Computed values

| formula | symmetry | case | functional | result | observed |
|---|---|---|---|---|---|
| GdPt2Cd5 | Amm2 | - | r²SCAN | volumetric mass density 10.81 g/cm^3; signed distance to the hull of all other phases (positive above) 40 meV atom⁻¹; cohesive energy of the solid 3.06 eV per atom; N(EF) 0.40 per eV per atom | - |
| trirutile copper(II) tantalate | - | - | r²SCAN | volumetric mass density 8.46 g/cm^3; signed distance to the hull of all other phases (positive above) 38 meV atom⁻¹; cohesive energy of the solid 6.63 eV per atom; N(EF) 0.11 per eV per atom | - |
| WAgF8 | P21/m, No. 11 | - | r²SCAN+U | volumetric mass density 5.41 g/cm^3; signed distance to the hull of all other phases (positive above) 45 meV atom⁻¹ | - |
| Ni3CoO4 | Pm-3m | - | r²SCAN+U | volumetric mass density 6.69 g/cm^3; signed distance to the hull of all other phases (positive above) 7 meV atom⁻¹ | - |
| CuMnThGe2 | P42/mmc, No. 131 | - | r²SCAN | volumetric mass density 9.05 g/cm^3; cohesive energy of the solid 4.71 eV per atom; N(EF) 0.293 per eV per atom | - |
| thallium calcium chloride (TlCaCl3) | Pnma, No. 62 | - | r²SCAN+rVV10 | volumetric mass density 4.10 g/cm^3; signed distance to the hull of all other phases (positive above) 8 meV atom⁻¹; cohesive energy of the solid 3.88 eV per atom | TlCaCl3 (phase not stated): density 3.77 g/cm³ |
| barium zirconium borate (BaZr(BO3)2) | R-3, No. 148 | - | r²SCAN+rVV10 | volumetric mass density 4.44 g/cm^3; signed distance to the hull of all other phases (positive above) -9 meV atom⁻¹; cohesive energy of the solid 7.01 eV per atom | - |
| NbZrI5 | P1, No. 1 | - | r²SCAN+D4 | volumetric mass density 5.61 g/cm^3; signed distance to the hull of all other phases (positive above) 50 meV atom⁻¹; N(EF) 0.00 per eV per atom | - |
| HfBaSe3 | P63/mmc, No. 194 | - | r²SCAN+rVV10 | volumetric mass density 6.55 g/cm^3; cohesive energy of the solid 5.29 eV per atom; N(EF) 0.016 per eV per atom | - |
| Zn2CuCa2P3 | P63/mmc, No. 194 | - | r²SCAN | volumetric mass density 4.07 g/cm^3; signed distance to the hull of all other phases (positive above) -1 meV atom⁻¹; cohesive energy of the solid 3.55 eV per atom | - |
| FeTcTa2 | Fm-3m, No. 225 | - | GGA-PBE | volumetric mass density 13.95 g/cm^3; signed distance to the hull of all other phases (positive above) 62 meV atom⁻¹; cohesive energy of the solid 7.31 eV per atom; N(EF) 0.55 per eV per atom | - |
| ZnDyRbTe3 | Cmcm, No. 63 | - | GGA-PBE | volumetric mass density 5.38 g/cm^3; signed distance to the hull of all other phases (positive above) -6 meV atom⁻¹ | - |
| Pb3Pt2 | P63/mmc, No. 194 | - | r²SCAN | volumetric mass density 13.85 g/cm^3; signed distance to the hull of all other phases (positive above) -4 meV atom⁻¹; cohesive energy of the solid 4.23 eV per atom; N(EF) 0.38 per eV per atom | - |
| Fe2Ga2SiN5 | C2 | - | r²SCAN | volumetric mass density 5.32 g/cm^3; signed distance to the hull of all other phases (positive above) 72 meV atom⁻¹; cohesive energy of the solid 4.90 eV per atom; N(EF) 0.71 per eV per atom | - |
| manganese chromate (MnCrO4) | P-421m, No. 113 | - | r²SCAN+U | volumetric mass density 5.06 g/cm^3; N(EF) 0.042 per eV per atom | - |
| Ba3Ni2Tc2O12 | R3m | - | r²SCAN+U | volumetric mass density 6.07 g/cm^3 | - |
| CsAlSeI2 | Immm | - | GGA-PBE | volumetric mass density 3.51 g/cm^3; signed distance to the hull of all other phases (positive above) 3 meV atom⁻¹; cohesive energy of the solid 3.00 eV per atom | - |
| KBBr4 | Ama2, No. 40 | - | GGA-PBE | volumetric mass density 2.96 g/cm^3; signed distance to the hull of all other phases (positive above) -15 meV atom⁻¹; cohesive energy of the solid 3.06 eV per atom | - |
| β-dimolybdenum nitride | - | without spin polarization | GGA-PBE | volumetric mass density 9.41 g/cm^3; cohesive energy of the solid 6.23 eV per atom; N(EF) 0.77 per eV per atom | Mo2N (β, tetragonal, I41/amd): density 9.3 g/cm³ |
| lithium iron arsenide (LiFeAs) | P4/nmm, No. 129 | - | r²SCAN | volumetric mass density 4.84 g/cm^3; signed distance to the hull of all other phases (positive above) -79 meV atom⁻¹; cohesive energy of the solid 3.53 eV per atom; N(EF) 0.08 per eV per atom | - |
| AgHSe | Ama2 | - | r²SCAN | volumetric mass density 5.16 g/cm^3; signed distance to the hull of all other phases (positive above) 12 meV atom⁻¹; cohesive energy of the solid 2.64 eV per atom | - |
| InCa2AgSe4 | Cmmm, No. 65 | - | r²SCAN+rVV10 | volumetric mass density 5.31 g/cm^3; signed distance to the hull of all other phases (positive above) 45 meV atom⁻¹; cohesive energy of the solid 4.00 eV per atom | - |
| ScOs2O6 | P21/m | - | r²SCAN | volumetric mass density 8.96 g/cm^3; signed distance to the hull of all other phases (positive above) 54 meV atom⁻¹; cohesive energy of the solid 5.94 eV per atom; N(EF) 0.38 per eV per atom | - |
| RhNb2B2H | P4/mbm, No. 127 | - | r²SCAN | volumetric mass density 8.43 g/cm^3; signed distance to the hull of all other phases (positive above) 83 meV atom⁻¹; cohesive energy of the solid 6.06 eV per atom; N(EF) 0.50 per eV per atom | - |
| Lu5LiS8 | P-1, No. 2 | - | r²SCAN | volumetric mass density 5.94 g/cm^3; cohesive energy of the solid 5.58 eV per atom | - |
| FeS2O6F2 | P-1, No. 2 | - | r²SCAN+U | volumetric mass density 2.68 g/cm^3; signed distance to the hull of all other phases (positive above) -24 meV atom⁻¹ | - |
| TiMn3Co2O8 | C2/m, No. 12 | - | r²SCAN | volumetric mass density 5.04 g/cm^3; signed distance to the hull of all other phases (positive above) 43 meV atom⁻¹; cohesive energy of the solid 5.39 eV per atom; N(EF) 0.15 per eV per atom | - |
| Cr2YGe2 | I4/mmm, No. 139 | - | GGA-PBE | volumetric mass density 6.40 g/cm^3; signed distance to the hull of all other phases (positive above) 56 meV atom⁻¹; cohesive energy of the solid 4.36 eV per atom; N(EF) 0.49 per eV per atom | - |
| AlTlTe2 | Immm, No. 71 | - | r²SCAN+rVV10 | volumetric mass density 6.08 g/cm^3; cohesive energy of the solid 3.25 eV per atom | - |
| VTcCl6 | P-31m | - | r²SCAN+U | volumetric mass density 2.88 g/cm^3; signed distance to the hull of all other phases (positive above) -40 meV atom⁻¹ | - |
| Mn3PbO6 | R3, No. 146 | - | r²SCAN | volumetric mass density 6.84 g/cm^3; signed distance to the hull of all other phases (positive above) 102 meV atom⁻¹; cohesive energy of the solid 4.77 eV per atom | - |
| NaAg2FeF6 | Fm-3m | - | r²SCAN+U | volumetric mass density 5.10 g/cm^3; signed distance to the hull of all other phases (positive above) 61 meV atom⁻¹ | - |